{"formula": "a free-standing (100) film of 6 cation layers cut from β (C2/m) Ga2O3", "case": "indexed on a 12.2 × 3.0 × 5.8 Å cell, 2×1 cell, with 1 H2O taken up on each face per 35 Å² cell", "xc": "r2SCAN on r2SCAN+rVV10 geometries", "remark": "not checked against measurements", "energy relative to the bulk β (C2/m) phase and free H2O at 0 K [meV per cation]": 68.7}